DFT results

cubic Y2O3 (Ia-3), vacancy–Al defect pair (V(O)–Al(Y)), charge +1, spin 1/2, on the Y site with 6 O at a mean 2.28 Å, about C1 symmetry, nucleus: Y with 5 O at 2.20 to 2.39 Å, 4.04 Å from the atom with the most spin by HSE (remark: hardly checked against measurements for such a metal; the orbital term is left out, and may be large; the isotropic part lacks core polarization) -> isotropic ⁸⁹Y hyperfine coupling a -64.0 MHz, axial ⁸⁹Y hyperfine coupling b (A∥ = a + 2b) -5.36 MHz
amorphous In-Ga oxide (In:Ga = 1:2), O atom (bonded to 3 In and 1 Ga at 1.89 to 2.23 Å), defect-free, quenched sample 6 by r²SCAN (remark: such values missed their lab check; a learned potential made the glass) -> quadrupole coupling C_Q of ¹⁷O 1.34 MHz, field-gradient asymmetry η 0.67
vacant O site near the boundary between non-crystalline La2O3 and non-crystalline SiO2, 0.5 Å from interface 1 on the amorphous La2O3 side by HSE (remark: one site in one model; a nearby site is lower; a lower state of another sort isn't counted; includes a wider rearrangement of the stack; a lower structure may be missing; this method missed its lab check) -> transition level above valence band of amorphous La2O3 (+2/0) 2.76 eV
W(NtBu)2(NMe2)2 adsorbed on bare In0.5Ga0.5As(110), coverage 0.51 per nm², intact by r2SCAN+rVV10 (remark: the alloy is an ordered stand-in) -> shortest bond from adsorbate N to surface In 2.35 Å, largest change in W-N bond length on adsorption 0.116 Å, largest change in C-N bond length on adsorption 0.031 Å
BeO (P63mc), wurtzite structure, in tension along [2-1-10], other stresses relaxed by r²SCAN (remark: past the first instability in r2SCAN) -> transverse strain (perpendicular to the load and to [0001], at 22.5% tensile strain) -6.3 %, transverse strain (perpendicular to the load and to [0001], at 25% tensile strain) -7.1 %, transverse strain (perpendicular to the load and to [0001], at 27.5% tensile strain) -8.0 %, transverse strain (perpendicular to the load and to [0001], at 30% tensile strain) -9.0 %, transverse strain (perpendicular to the load and to [0001], at 32.5% tensile strain) -10.1 %
monoclinic Ga2O3, Os replacing Ga (Os(Ga)), Ga site type: 6 × O at mean 2.00 Å, spin polarization 2 μB at q = +1 and 1 μB at q = 0 by r²SCAN (remark: the host also self-traps holes; such barriers missed their lab check, and real ones can be far lower) -> classical capture barrier from the configuration-coordinate curves (hole capture at charge 0) 1.18 eV, Marcus capture barrier (hole capture at charge 0) 1.23 eV
clean Ru(0001), band of the bend of CH bonded to two C and Ru (mixed with the C-C stretch of CH bonded to two C and Ru; the 4th highest in wavenumber of 7 such; 6 modes per cell) at the reacting site after the step RuCp2 → Ru(C5H5)* + C5H5*, in-plane cell area of 1.0 nm² by r2SCAN+rVV10 (remark: the product may have lower forms) -> share of the named motion in the band 65 %
initially clean β-Si3N4(10-10) with 3.0 H/nm² adsorbed, surface area of 1.32 nm² per cell by RPBE//r2SCAN+rVV10 (remark: a rebuilt layer, which a real surface needn't reach) -> shift of the vacuum level from the unmodified surface (against the potential deep in the slab) -0.70 eV